{"formula": "omega-niobium", "xc": "PBEsol", "lowest optical-branch frequency at the BZ center (negative for an imaginary mode) [cm⁻¹]": -172.8}
{"formula": "In4SeS3", "sg": "Cm, No. 8", "case": "+1% (100) biaxial strain, out-of-plane dimension fixed", "xc": "r2SCAN+D3(BJ)", "lowest optical-branch frequency at the BZ center (negative for an imaginary mode) [cm⁻¹]": 45.68}